Calculated properties

DFT-PBEsol gives Mn substituting for Ti (next to 2 Ge, 2 Mo, 3 Si and 4 Ti) in Ti5Mo5Ge3Si3 (Cm) (1 in 10) a density of states within about 0.4 eV of the Fermi energy of 0.606 states/eV per atom, a spin polarisation near the Fermi level of 3.34 %, a net spin magnetization integrated over the cell of 2.736 μ_B and a maximum site-projected spin moment of 2.633 μ_B.
MACE-MPA-0 (machine-learned potential) gives the (001) surface of Ir5Rh4 (I4/mmm) (5.7 Å film) an E$_{surf}$ of 2.66 J m⁻².
DFT-r2SCAN gives Pd substituting for Pt in PtTe5 (Cmmm) (1 in 6) a density of states within about 0.4 eV of the Fermi energy of 0.247 states/eV per atom.
DFT-r2SCAN gives a vanadium-on-W substitution in rhombohedral MoWTaP$_{3}$ (No. 146) (1 of 4 replaced) a density of states within about 0.4 eV of the Fermi energy of 0.454 states/eV per atom.
DFT-r2SCAN predicts that neutral Bi on the Mg site in tetragonal BiMg$_{2}$O$_{4}$ (No. 141) (28-site supercell) has an average outward displacement of the defect's nearest neighbors of -0.009 Å and a maximum change in position of a host atom of 0.103 Å.
DFT (LDA) predicts that tetragonal AlSr$_{2}$O$_{3}$H (No. 107) has a calculated largest gap near E$_{F}$ of 3.691 eV and a calculated E$_{gap}$ (HOMO-LUMO) of 3.691 eV.
DFT-PBEsol predicts that monoclinic RuMo(100) (No. 5) (10.5 Å thick film) has a density of states within about 0.2 eV of the Fermi energy of 1.033 states/eV per atom.
DFT-PBEsol predicts that the (11-20) surface of BaIrRhCu (R3m) (8.7 Å film) has an E$_{surf}$ of 1.47 J m⁻².
DFT-r2SCAN gives tetragonal MgK$_{2}$H$_{4}$(001) (No. 139) (13.4 Å thick film) an E$_{surf}$ of 0.14 J m⁻².
DFT (LDA) gives AlIn3Cu2 (Fmm2) (remark: doubtful: it includes the strain energy of another functional's geometry) a heat of formation of -0.01 eV per atom.
DFT-HSE06 predicts that the (11-20) surface of Co3Ni (R-3m) (4.9 Å film) has a density of states within about 0.2 eV of the Fermi energy of 0.252 states/eV per atom, a spin polarisation near the Fermi level of 19.91 % and a maximum site-projected spin moment of 2.186 μ_B.
PET-MAD-S 1.6 (machine-learned potential) predicts that neutral Al on the Mg site in trigonal AlCuPdY$_{3}$Mg$_{3}$ (No. 143) (27-atom simulation cell, with respect to the elemental phases) has an energy of formation of -0.64 eV.
HSE12 gives tetragonal Ni$_{4}$Pd$_{4}$Rh(110) (No. 139) (11.2 Å thick film) (remark: doubtful: the cells may be in different spin or electronic states, so their differences needn't come from the stated change) a density of states within about 0.2 eV of the Fermi energy of 0.131 states/eV per atom, a spin polarisation near the Fermi level of 44.49 % and a maximum site-projected spin moment of 1.558 μ_B.
PET-OMat-S+D3(BJ) (machine-learned potential) predicts that a Br-on-Cl substitution in monoclinic SrH$_{4}$O$_{2}$Cl$_{2}$ (No. 15) (1 of 8 replaced) has a substitution energy of 0.57 eV.
optB88-vdW predicts that neutral N on the Zn site (4-fold site) in monoclinic Zn$_{2}$GeSiN$_{4}$ (No. 6) (32-atom simulation cell, with respect to the elemental phases) (remark: doubtful: it includes the strain energy of another functional's geometry) has an energy of formation of 4.89 eV.
DFT-HSE06 gives a Bi-on-Pb substitution in cubic NbTiPb$_{2}$O$_{6}$ (No. 225) (1 of 8 replaced) a substitution energy of 2.64 eV.
PET-OMat-S (machine-learned potential) predicts that a neutral Mn monovacancy in tetragonal MnCu$_{2}$SiS$_{4}$ (No. 121) (32-atom simulation cell, with respect to the elemental phases) has an energy of formation of 1.47 eV.
LAK gives a Ru-on-Cu substitution in tetragonal CuPN$_{2}$ (No. 122) (x_Ru = 25%) a net spin magnetization integrated over the cell of 1 μ_B and a maximum site-projected spin moment of 0.815 μ_B.
AM05 gives a (100)-cut slab of RhY$_{2}$Si$_{2}$ (ca. 13 Å thick, in the ordered crystal's own setting, outermost Y sites occupied by Lu) a density of states within about 0.2 eV of the Fermi energy of 0.648 states/eV per atom.
DFT-PBEsol predicts that cubic Co$_{2}$TiSc (No. 225) has an average volume per atom of 13.5 Å^3/atom.
DFT (LDA) gives WAlGe (I4mm) (remark: doubtful: it includes the strain energy of another functional's geometry) an E$_{mix}$ (ref. WGe$_{2}$ and WAl$_{2}$, both I4/mmm) of -94.29 meV per atom.
BLYP gives tetragonal La$_{2}$O(110) (No. 123) (12.8 Å thick film) (remark: doubtful: it includes the strain energy of another functional's geometry) an E$_{surf}$ of 0.55 J m⁻².
DFT-HSE06 predicts that orthorhombic BiAgSF$_{2}$ (No. 63) has an average volume per atom of 20.3 Å^3/atom.
PET-MAD-S 1.6+D3(BJ) (machine-learned potential) gives triclinic V$_{2}$BiAlO$_{8}$ (No. 2) a bulk modulus B$_{0}$ of 92 GPa.